Calculated properties

formula  symmetry  case  theory  remark  result
Zr in place of Hf at the 180° domain wall on (100) in polar orthorhombic (Pca21) Hf0.5Zr0.5O2  -  with the tetragonal pattern reversed and the polar layers in register, cations ordered in planes that alternate along c, charge 0, defect at (0, 0, 0) of the non-polar parent's cell, one defect per 51 Å² of wall  HSE06 on r2SCAN+rVV10 geometries  not checked against measurements  energy of attraction between the defect and the domain wall (negative if they repel) 0.027 eV; defect energy offset between the two domains, magnitude 0.001 eV
cyclo[C(CH3)(SiH3)CHCHCHCH] adsorbed on Sc/Si-terminated ScSi(010) (axes c < a < b)  -  -  r2SCAN+rVV10//rev-vdW-DF2  the same calculation in rev-vdW-DF2 missed its lab check; the program warned about an electronic state  E_ad (negative = bound) -2.22 eV; formation energy referenced to gas-phase CH4, SiH4 and H2 5.25 eV
α-quartz SiO2  -  F–Mg defect pair (F(O)–Mg(Si)), charge 0, spin 1/2, about C1 symmetry, nucleus: O with 1 Si at 1.67 Å and 1 Mg at 1.99 Å, with the most spin  r2SCAN on HSE06 geometries  HSE06, which gave the structure, may spread the hole too far  quadrupolar coupling constant χ of oxygen-17 -11.2 MHz; net unpaired spin inside the atomic Voronoi polyhedron 0.695 electrons
Zn/O co-substituted wurtzite Al0.75Sc0.25N (8.33% of cation sites Zn, 8.33% of anion sites O)  -  stress-free, one quasi-random Al32Sc12Zn4N44O4 cell  HSE  -  c-axis longitudinal speed of sound under open-circuit conditions 8.86 km/s
cubic Al3Zr  Pm-3m, cubic  Cl substituting for Al in an off-center position  r²SCAN  not checked against measurements  relative formation energy of Cl (most stable site = 0) under extreme Al-rich conditions, at which a native defect forms at no energy cost 1.21 eV; relative formation energy of Cl (most stable site = 0) under extreme Zr-rich conditions, at which a native defect forms at no energy cost 0.00 eV; formation energy above that of the most favorable Cl site, for chemical potentials at the middle of their allowed range 0.29 eV
monoclinic ZrO2  -  Si–H defect pair (Si(Zr)–H(i)), charge +1, C1 symmetry  r²SCAN  -  bond length r(H–O) in the defect centre 0.986 angstrom; H...O separation between the hydrogen of the defect and the closest acceptor it points towards 1.715 angstrom; ⟨d(Si–O)⟩ over 4 O neighbors of the defect Si 1.651 angstrom; total spin magnetic moment 0 μ_B
otherwise adsorbate-free Ge(001)-(2×1)  -  reaction SiH2Cl* → SiH2* + Cl* (decomposition of an adsorbed fragment; the group's Cl moves to a surface Ge atom that is bonded to its site, and its Si atom bonds to a surface Ge atom that is bonded to its site) at neighbouring atoms of two dimers in one row (Ge-SiH2Cl and Ge-Cl), 2.56 nm² cell  rev-vdW-DF2//r2SCAN+rVV10  not checked against measurements  reaction energy, E(products) − E(reactants) 0.19 eV; reaction energy to the product at the most stable site found 0.10 eV
Σ3 (110)/(114)[1-10] asymmetric tilt grain boundary in fluorite NiSi2  -  -  GGA-PBEsol  not checked against measurements; the cut leaves faces that lie above the crystal's plain ones  work of separation 2.40 J/m²